Calculated properties

Within PBEsol + defect scattering theory, substitutional Sb on the Al site (SbAl) in AlRu (space group Pm-3m) (remark: not checked against measurements) is found to have a residual resistivity in the dilute limit of 0.417 μΩ cm per at.%.
Within transition-state theory on optB88-vdW//r2SCAN+rVV10, the reaction [C5H7O2]* + Mo(C6H6)2 → [C5H7O2]Mo(C6H6)* + C6H6 at a full inhibitor layer of acetylacetone (enol) (bound by Hacac → C5H7O2* + ½ H2; 3.4 per nm²) on bare (100) face of TiN (1.78 nm² cell, gas at 10 Pa) (remark: not checked against measurements; a higher saddle may lie on the way; a spectator ligand has slipped on or left its metal; a structure isn't fully relaxed; an unconfirmed saddle; with estimated vibrations) is found to have a log10 of the reaction probability per collision (250 °C) of -35.3.
Within ωB97M-V//ωB97X-D3(BJ), gaseous W(C6H6)⁻ (doublet, anion of: (benzene)tungsten) (remark: a ground state's spin is unsure) is found to have an electronic energy of the quartet relative to the doublet of 0.13 eV.
Within r2SCAN+rVV10//rev-vdW-DF2, the elementary step NH2NH* + * → NH2* + NH* on Ru(10-11) (remark: the same calculation in rev-vdW-DF2 missed its lab check) is found to have an activation barrier from the adsorbed reactant of 0.61 eV.
Within PBEsol on HSE06 geometries, substitutional As on the Si site (AsSi) in alpha-quartz O2Si (space group P3221) (charge 0, spin 1/2, about C2 symmetry, nucleus: Si with 4 O at 1.61 to 1.62 Å, 3.09 Å from the atom with the most spin, mean of 2 alike) (remark: this charge is never the stable one; the isotropic part lacks core polarization) is found to have an isotropic ²⁹Si hyperfine coupling a of 2.17 MHz and an axial ²⁹Si hyperfine coupling b (A∥ = a + 2b) of -1.52 MHz.
EtCp adsorbed on Ni(111) was studied in rev-vdW-DF2, where its net Bader charge on the adsorbate equals -0.29 e, its work function change on adsorption (one adsorbate per 0.85 nm²) equals -1.18 eV and its highest harmonic wavenumber of the adsorbate equals 3085 cm-1.
NH3 attack on a Ge(OH)3-OSiH3 cluster representing oxidized SiGe with Ge–O bond rupture in aqueous medium (3 further explicit waters, etchant at 1 mol/L, associative path) was studied in ωB97M-V/SMD//B3LYP-D4 (remark: this method missed its lab check), where its electronic energy of the reactant complex relative to the separated reactants equals -48.3 kJ/mol, its electronic energy of the first transition state relative to the separated reactants (Ge-N forms) equals -35.6 kJ/mol, its electronic energy of the first intermediate relative to the separated reactants (adduct) equals -71.6 kJ/mol, its electronic energy of the second transition state relative to the separated reactants (Ge-O forms) equals -45.6 kJ/mol, its electronic energy of the second intermediate relative to the separated reactants (adduct) equals -53.6 kJ/mol and its electronic energy of the third transition state relative to the separated reactants (2 H transfers) equals -14.6 kJ/mol.
the reaction Si3H8* + I* → SiH3SiH2SiH2* + HI* on Si-terminated tetragonal MoSi2(112) was studied in RPBE//rev-vdW-DF2, where its activation barrier from the separately adsorbed reactants equals 1.31 eV.
Within r2SCAN+rVV10//rev-vdW-DF2, fluorine-assisted activation H2* + F* → HF* + H* on Mo(110) precovered with 7.1 F per nm² (1.12 nm² cell) (remark: the same calculation in rev-vdW-DF2 missed its lab check on clean surfaces' barriers; the layer rearranges into a higher form than its reference, and a lower one may exist; the clean surface's value is doubtful) is found to have an energy of the transition state less that on the clean surface, both relative to the gas of 0.53 eV.
A C interstitial defect (C_i) in anatase O2Ti (space group I41/amd) was studied in r2SCAN meta-GGA, where its Bader charge of the C atom (defect charge +4) equals 2.35 e and its Bader charge of the C atom (defect charge 0) equals 0.31 e.
the reaction Rh(acac)(CO)2(g) + 49/4 O3(g) → Rh(s) + 7 CO2(g) + 5/4 H2(g) + 49/4 O2(g) + 9/4 H2O(g) (acac: acetylacetonate) was studied in ωB97M-V with measured sublimation enthalpies (remark: this method missed its lab check), where its reaction enthalpy at 298 K equals -50.39 eV.
Al adatom on freestanding pristine 1H-WSe2 monolayer, biaxially stretched by 2% was studied in r2SCAN+rVV10 (remark: this method missed its lab check; the saddle is unconfirmed), where its energy relative to the free atom (at the transition state for passing through) equals 0.50 eV and its energy relative to bulk Al (at the transition state for passing through) equals 4.23 eV.
Within HISS, N on O's site in amorphous InGaZnO4 (at an O site originally bonded to Zn at 1.91 Å, In at 2.16 Å, In at 2.16 Å, In at 2.29 Å, Fermi level at the conduction band minimum, against ½N2 and ½O2) (remark: a learned potential made the glass; not checked against measurements, and a related check on crystals missed; one site in one model) is found to have a formation energy (charge +1) of 6.86 eV and a formation energy (charge -1) of 3.76 eV.
Within transition-state theory on r2SCAN+rVV10, the reaction PhCOOH → C7H5O2* + H* (by O-H scission, opening one of the surface's Si-N bonds; PhCOOH = benzoic acid) on amorphous Si3N4 with 4.3 NH2 and 4.3 NH per nm² (1.16 nm² cell, gas at 10 Pa) (remark: this method missed its lab check on sticking probabilities; its edge-sharing tetrahedra may be unusually reactive; one patch of a glass that a learned potential made; the saddle covers only part of the step; the slab has a lower form; with estimated vibrations) is found to have a Arrhenius activation energy of the reaction from the adsorbed state (250 °C) of 0.52 eV, a log10 of the prefactor of the reaction from the adsorbed state in s⁻¹ (250 °C) of 12.8, a log10 of the rate constant of the reaction from the adsorbed state in s⁻¹ (250 °C) of 7.8, a log10 of the reverse rate constant in s⁻¹ (250 °C) of 6.2 and a log10 of the forward rate per site in s⁻¹, ignoring the reverse reaction (250 °C) of 4.2.
Within ωB97X-D3(BJ), gaseous GaHF⁻ (singlet, anion of: fluorohydridogallium) is found to have a Hirshfeld charge on the Ga atom of -0.26 e, a Hirshfeld charge on the H atom of -0.28 e and a Hirshfeld charge on the F atom of -0.46 e.
Within a mean-field microkinetic model on r2SCAN+rVV10//rev-vdW-DF2 (worse than guessing on published processes), thermal ALD of CuAl2 on Al-terminated θ-CuAl2(001) from Cu(hfac)(vtms), then AlCl3, then H2 (doses: 10 Pa for 2 s then 100 Pa for 10 s then 100 Pa for 10 s, with 5 s purges, hfac: hexafluoroacetylacetonate, vtms: vinyltrimethylsilane, SiC5H12) (remark: this model missed its lab check; the model has no sink for the precursor's carbon, so any that stays limits growth; saturation is unsure, as dense layers rebuild the surface; no growth of CuAl2, with solid Al2O3 favoured; that may be false, as this functional puts deposition too far uphill) is found to have a net Al growth per cycle (100 °C) of 0.00 atoms/nm², a net Cu growth per cycle (100 °C) of 0.00 atoms/nm², a net Al growth per cycle (400 °C) of 0.00 atoms/nm² and a net Cu growth per cycle (400 °C) of 0.00 atoms/nm².